Task: estimate the r²SCAN+rVV10 result for Fm-3m Pt(111) on P4/mbm Hf3Si2(100).
Answer: interfacial work of separation 5.82 J m-2, shortest interatomic distance across the interface 2.34 Å and contact potential 2.37 eV

Q: What does r²SCAN+rVV10 give for a platinum(100)/NdSF(001) junction (remark: this method failed a lab check: work of separation)?
A: The interfacial work of separation is 2.28 J m-2.

Q: What does r²SCAN+rVV10 give for a thallium(0001)/Hf2N2S(0001) junction (remark: this method failed a lab check: work of separation)?
A: The interfacial work of separation is 0.722 J m-2.

Q: What does r²SCAN+rVV10 give for a diplatinum silicide (100)/Gd3BiO3(100) junction (remark: this method failed a lab check: work of separation)?
A: The interfacial work of separation is 2.20 J m-2.

Task: estimate the r²SCAN+rVV10 result for a dysprosium oxide (110)/strontium sulfide (100) junction.
Answer: interfacial work of separation 0.817 J m-2, shortest interatomic distance across the interface 2.50 Å and interface dipole -0.315 eV

Q: What does r²SCAN+rVV10 give for Fm-3m Ag(111) on R-3 MnTiO3(0001) (remark: this method failed a lab check: work of separation)?
A: The interfacial work of separation is 1.05 J m-2.

Q: What does r²SCAN+rVV10 with HSE06 band edges give for the SrHg(100)/cadmium metaarsenate (10-10) interface (remark: this method failed a lab check: a barrier's change between two metals on one substrate)?
A: The electron Schottky barrier is -0.111 eV and the hole Schottky barrier is 4.33 eV.

Q: What does r2SCAN give for a-Ho0.7Si0.3O1.65 on top of gallium nitride (remark: a learned potential made the glass)?
A: The gate insulator density ρ_ins is 6.82 g/cm^3 and the electronic contribution to the insulator's dielectric constant is 3.33.